DFT results

| compound | symmetry | theory | remark | result |
|---|---|---|---|---|
| orthorhombic CsMgH$_3$ | Pmmn | r²SCAN shifted to the HSE06 gap | - | onset of direct absorption at 1 per μm 4.59 eV; calculated onset above band gap 0.64 eV; onset of direct absorption at 10 per μm 5.24 eV; direct absorption at 589 nm 0.00 per μm; efficiency of an ideal solar cell 0.5 μm thick by direct absorption 0.0 % |
| rhombohedral YNiCu$_2$ | R3m | DFT-r2SCAN | - | formation energy -0.20 eV/atom |
| rhombohedral BaB$_2$S$_4$ | R$\bar{3}$c | r²SCAN+rVV10 | elastically unstable | density 2.84 g/cm³ |
| Sc2ZrSnB | P4/mmm | DFT-r2SCAN | - | reflectance (450 nm) 53 %; reflectance (550 nm) 50 %; reflectance (633 nm) 50 %; reflectance (650 nm) 50 % |
| tetragonal ScCo$_2$Ge$_2$ | I4/mmm | DFT-r2SCAN | - | mean interband ε2 from 800 to 2500 nm 32 |
| cubic Fr$_2$CdFe(CN)$_6$ | Fm$\bar{3}$m | DFT-r2SCAN | - | volume 19.3 Å³/atom |
| monoclinic Y$_2$Au$_2$Al$_3$ | C2/m | DFT-r2SCAN | - | interband ε2 (3 eV) 9.9; interband ε2 (5 eV) 7.6 |
| orthorhombic Y$_2$HfIr$_2$In$_3$ | Amm2 | DFT-r2SCAN | - | colour CIELAB (L*) 79; colour CIELAB (a*) -1; colour CIELAB (b*) 5; colour CIELAB (C*) 5 |